Simulation summary

| Formula | Space group | Case | Theory | Remark | Result |
|---|---|---|---|---|---|
| Fe5Ni | P4/mmm | -3% uniaxial strain along [001] | LDA+SOC | not the ground state | magnetic moment per atom 2.1 μ_B/atom |
| AlCu$_{2}$ | Cmc2$_{1}$, #36 | - | r2SCAN-L | - | volume 13 Å³/atom |
| CaSe | R3m, #160 | using the SrSe cell parameters | DFT (r2SCAN) | - | mean nearest-neighbor separation 3.131 Å; mean Ca-site bond distance (CN = 6) 3.152 Å |
| HgMg$_{2}$Te$_{3}$ | Cc, #9 | - | DFT (r2SCAN) | - | volume 34 Å³/atom |
| LaLuNb2S8 | I-4 | - | TM | - | hole effective mass (harmonic mean over directions) 0.933 m₀ |
| gamma-TaNO | - | - | DFT (r2SCAN) | - | formation energy per atom -2.1 eV atom⁻¹ |
| MnScAsO | P4/nmm, #129 | (001) in-plane biaxial strain of +1% | DFT (PBEsol) | - | lowest zone-center optical phonon frequency (negative if imaginary) 75.72 1/cm |
| AgNi$_{3}$Ru$_{2}$ | P4/mmm, #123 | - | HSE12s | - | volume 12 Å³/atom |
| AlGa$_{5}$N$_{6}$ | C222, #21 | - | vdW-DF3-opt1 | - | calculated lowest direct band-gap energy E$_{dir}$ 2.060 eV |
| Ta2SiGe3 | C2 | - | DFT (PBEsol) | - | volume 16 Å³/atom |
| RbCdTlCl6 | P312 | on the lattice of CsCdTlCl6 | GW (G₀W₀@HSE06) | - | calculated lowest direct band-gap energy E$_{dir}$ 5.321 eV |
| Cd2PbZnSTe3 | Amm2 | - | DFT (PBEsol) | - | lowest zone-center optical phonon frequency (negative if imaginary) -33.82 1/cm |
| Sr$_{2}$OI$_{2}$ | Ibam, #72 | - | r2SCAN+D4 | - | calculated energy band gap 3.8 eV |
| SnAl$_{2}$Ni$_{3}$ | P$\bar{3}$m1, #164 | - | hybrid DFT (HSE06) | without LO-TO splitting | ω$_{max}$(Γ) 297 1/cm |
| Zn$_{3}$Au$_{2}$CuPd$_{6}$ | Cmmm, #65 | - | vdW-DF3-opt1 | - | DOS within ~0.4 eV of E$_{F}$ 0.290 states/eV per atom; mixing energy relative to Pd$_{2}$AuZn and Pd$_{2}$CuZn in the P4/mmm structure 14.59 meV/atom |
| Pt3Se2 | R32 | - | DFT (PBEsol) | without LO-TO splitting | ω$_{max}$(Γ) 209 1/cm |
| Al$_{4}$InSb$_{3}$As$_{2}$ | I$\bar{4}$m2, #119 | - | hybrid DFT (HSE06) | - | B$_{0}$ 60 GPa |
| Sn4BN3 | Pm-3m | - | mBEEF | - | formation energy per atom 0.6 eV atom⁻¹ |
| BiLi$_{2}$RbBr$_{3}$Cl$_{3}$ | P1, #1 | - | DFT (PBEsol) | - | lowest zone-center optical phonon frequency (negative if imaginary) 38.26 1/cm; mean electronic dielectric constant ε$_{∞}$ 3.169; mean long-wavelength refractive index 1.780 |
| YGa4AlN6 | P3m1 | - | DFT (r2SCAN) | without LO-TO splitting | ω$_{max}$(Γ) 781 1/cm |
| GaAlTi$_{6}$C$_{2}$ | Fm$\bar{3}$m, #225 | - | DFT (LDA) | - | volume 14 Å³/atom |
| Ga$_{2}$ZnGeN$_{4}$ | I$\bar{4}$2m, #121 | - | DFT (r2SCAN) | - | volume 11 Å³/atom |
| cubic MoBaO$_{3}$ | - | [111] axis strained uniaxially by -2% | DFT (r2SCAN) | - | calculated energy band gap 0.0 eV |
| AuNiRh$_{4}$ | P4/mmm, #123 | - | GAM | - | formation energy per atom 0.1 eV atom⁻¹ |